DFT results

At the r²SCAN+rVV10 level, HgCd2SeS2 (I-4m2) shows a V/N of 26 A^3/atom.
According to r²SCAN+U with the gap of HSE06, with independent particles, Y6Cu11O24 (P-1, No. 2) has a film k at 248 nm of 1.31 and a real part of the film's complex refractive index at 248 nm of 1.77.
According to r²SCAN, BiAuS2 (C2/c, No. 15) has a crystal density of 7.01 g/cm³ and an energy of cohesion of 3.15 eV per atom.
According to r²SCAN, ErMn2H6 (F-43m, No. 216) has a crystal density of 6.59 g/cm³ and an energy relative to competing phases of -47 meV/atom.
According to HSE06+D3, PbS (Pnma) has a calculated lowest direct bandgap of 1.70 eV, a crystal density of 7.97 g/cm³ and an energy relative to competing phases of 13 meV/atom. When PbS (cubic, Fm-3m) is measured, the density is 7.61 g/cm³. When PbS (rocksalt, Fm-3m) is measured, the smallest direct gap is 0.41 eV (300 K).
According to an optimally tuned hybrid with spin-orbit coupling, Pd2I3Br (C2221) has a calculated band gap of 2.1 eV.
According to Boltzmann equation in PET-MAD, on a structure that the potential relaxed and DFT didn't, Ca3Ga2Si3O12 (Ia-3d) (temperature: 600) has a κC/(κP + κC) at 600 K (phonon BTE, ML potential) of 30.95 %, a fraction of the scattering of heat-carrying phonons arising from four-phonon (4ph) processes at 600 K in a Boltzmann transport calculation with a machine learning interatomic potential (MLIP) of 6.4 %, a κ-weighted median phonon MFP (MLIP, BTE, 600 K) of 25.7 nm, a BTE-calculated a-axis lattice thermal conductivity κL at T = 600 K using a machine learning potential (MLP) of 4.38 W/(m K), a b-axis lattice thermal conductivity at 600 K (machine-learned interatomic potential, phonon BTE) of 4.38 W/(m K) and a phonon thermal conductivity along the c axis at 600 K from the BTE with an ML potential of 4.38 W/(m K).
According to a learned potential, quasi-harmonic to first order, on a structure that the potential relaxed and DFT didn't, Ba4Mo6O19 (I23, No. 197) has an orientationally averaged coefficient of linear thermal expansion α at 300 K from a machine-learned interatomic potential of 4.9 ppm/°C, an average linear CTE (300–1000 K, MLIP) of 5.8 ppm/°C, a Grüneisen parameter γ at 300 K (MLIP) of 0.73, a constant-volume temperature derivative of pressure at 300 K from a machine-learned force field of 1.60 MPa/K, a linear thermal expansion coefficient along the a axis at 300 K from a machine-learning potential of 4.9 ppm/°C and an αb (300 K, MLIP) of 4.9 ppm/°C.
According to HSE, ZnAl2SiN4 (Pmn21, No. 31) has a calculated band gap of 5.2 eV.
According to r²SCAN, zirconium thallium carbide (Zr2TlC) (R-3m, No. 166) has a V/N of 18 A^3/atom.
At the HSE level, Tl2Si2O5 (Fm-3m) shows a calculated band gap of 4.0 eV.
According to r²SCAN, Pd5CuBe3 (I4mm) (spin-orbit: if heavy) has a ρ(300 K) for 8 nm × 8 nm wire (r2SCAN, SOC-corrected where applicable) of 18.4 μΩ-cm.